Calculated properties

compound, space group, case, theory, remark, result
intermetallic Ti2Ta, -, "(10-11)-oriented film, approximately 9 Å thick, with Zr on the outermost Ti sites", DFT-HSE06, -, DOS within ~0.2 eV of EF 1.072 states/eV per atom
orthorhombic intermetallic YCoAl2, Cmcm, "(001) face, thickness t = 14.0 Å", r2SCAN+rVV10+SOC, -, DOS within ~0.2 eV of EF 0.645 states/eV per atom
BaLaPd2Sb2, P-3m1, -, DFT-r2SCAN, -, DOS within ~0.2 eV of EF 0.297 states/eV per atom
intermetallic Pt3Ni, -, "(100)-oriented film, with a thickness of about 8 Å", DFT-PBEsol, -, DOS within ~0.2 eV of EF 1.646 states/eV per atom; spin polarization near the Fermi level -21.25 %; largest on-site spin moment 0.751 μB
NaCl-type cerium(III) nitride, -, "(110) face, thickness t = 5.3 Å", optPBE-vdW, -, DOS within ~0.2 eV of EF 3.290 states/eV per atom
tetragonal intermetallic Mo2RhNi, I4/mmm, "(100) face, thickness t = 7.5 Å", r2SCAN+rVV10, -, DOS within ~0.2 eV of EF 0.874 states/eV per atom
Sc3RhAu2, P4/mmm, -, vdW-DF3-opt2, doubtful, DOS within ~0.2 eV of EF 0.792 states/eV per atom
CaAuInGa, C2/m, -, DFT-r2SCAN, -, DOS within ~0.2 eV of EF 0.289 states/eV per atom
intermetallic VFe2Pt3, -, "(110)-oriented film, ~8 Å thick ({110} of the parent tetragonal lattice), outermost Fe replaced by Co", DFT-PBEsol, doubtful, DOS within ~0.2 eV of EF 1.113 states/eV per atom; spin polarization near the Fermi level -27.91 %; largest on-site spin moment 2.917 μB
NiCu2Sn4, C2/m, "(001) surface, 15.4 Å film", r2SCAN+rVV10, -, DOS within ~0.2 eV of EF 0.373 states/eV per atom
monoclinic Sc4FeTe (scandium iron telluride), C2/c, "(001) face, thickness t = 10.1 Å", DFT-r2SCAN, -, DOS within ~0.2 eV of EF 0.928 states/eV per atom
IrRh3, I4/mmm, "(100) surface, 9.5 Å film", DFT-HSE06, doubtful, DOS within ~0.2 eV of EF 0.853 states/eV per atom
cubic intermetallic MgYPt2, Fm-3m, "(110) face, thickness t = 4.7 Å", DFT (LDA), -, DOS within ~0.2 eV of EF 0.431 states/eV per atom
monoclinic Sc5SbSe5, C2/m, "(100) face, thickness t = 11.5 Å", r2SCAN+SOC, -, DOS within ~0.2 eV of EF 0.505 states/eV per atom
intermetallic TiTaMnIr, -, "(110)-oriented film, approximately 9 Å thick, with Pt on the outermost Ir sites", DFT-HSE06, -, DOS within ~0.2 eV of EF 0.405 states/eV per atom
cubic intermetallic LaScGa2, Fm-3m, "(110) face, thickness t = 12.5 Å", DFT-PBEsol, -, DOS within ~0.2 eV of EF 0.728 states/eV per atom
rhombohedral intermetallic Ni2CuAl2, R3m, "(11-20) face, thickness t = 6.7 Å", DFT (LDA), -, DOS within ~0.2 eV of EF 0.655 states/eV per atom
AgCrTe2, R-3m, "(10-10) surface, 5.7 Å film", DFT-PBEsol, -, DOS within ~0.2 eV of EF 0.508 states/eV per atom; spin polarization near the Fermi level 53.20 %; largest on-site spin moment 3.645 μB
tetragonal intermetallic CoPt4Ni, P4/mmm, -, DFT-r2SCAN, -, DOS within ~0.2 eV of EF 0.818 states/eV per atom; spin polarization near the Fermi level -57.09 %; VRH shear modulus G 99.26 GPa; Young's modulus (Voigt–Reuss–Hill average) 262.0 GPa; elastic modulus C11 431.1 GPa; elastic modulus C12 129.1 GPa
VRh, P4/mmm, "(110) surface, 3.8 Å film", DFT-HSE06, -, DOS within ~0.2 eV of EF 0.884 states/eV per atom
In4Bi, C2/m, "(001) surface, 16.5 Å film", DFT-PBEsol, doubtful, DOS within ~0.2 eV of EF 0.469 states/eV per atom
monoclinic Mo2ReSe6 (molybdenum rhenium selenide), Cm, "2D sheet, 2L", r2SCAN+SOC, -, DOS within ~0.2 eV of EF 0.454 states/eV per atom
tetragonal SrCuGaSi2 (strontium copper gallium silicide), I-4m2, "(100) face, thickness t = 4.3 Å", HSEsol, doubtful, DOS within ~0.2 eV of EF 0.473 states/eV per atom
PtFeO2, R-3m, "(11-20) surface, 8.3 Å film", DFT-PBEsol, -, DOS within ~0.2 eV of EF 0.844 states/eV per atom; spin polarization near the Fermi level -22.91 %; largest on-site spin moment 2.813 μB
tetragonal intermetallic Au4In, I4/m, "(100) face, thickness t = 6.6 Å", DFT-r2SCAN, doubtful, DOS within ~0.2 eV of EF 0.230 states/eV per atom
orthorhombic intermetallic MoPtPd, Imm2, "(110) face, thickness t = 11.2 Å", DFT-r2SCAN, -, DOS within ~0.2 eV of EF 0.845 states/eV per atom
monoclinic RbCuTe3 (rubidium copper telluride), C2/c, "(001) face, thickness t = 15.4 Å", DFT-PBEsol, -, DOS within ~0.2 eV of EF 0.386 states/eV per atom
tetragonal LaPtAuSi2 (lanthanum platinum gold silicide), P4/nmm, "(100) face, thickness t = 12.9 Å", DFT-HSE06, -, DOS within ~0.2 eV of EF 0.358 states/eV per atom
Zr2Ti4MoN7, C2/m, "(100) surface, 9.6 Å film", DFT-r2SCAN, -, DOS within ~0.2 eV of EF 0.474 states/eV per atom
tetragonal Zr2AuGe2 (zirconium gold germanide), P4/mbm, "(100) face, thickness t = 6.8 Å", rev-vdW-DF2, -, DOS within ~0.2 eV of EF 0.789 states/eV per atom
tetragonal Ti6C2O, P42/mnm, "(001) face, thickness t = 13.7 Å", DFT-HSE06, -, DOS within ~0.2 eV of EF 0.447 states/eV per atom
Pt3AuZn4, P4/mmm, "(110) surface, 6.0 Å film", DFT-r2SCAN, doubtful, DOS within ~0.2 eV of EF 0.358 states/eV per atom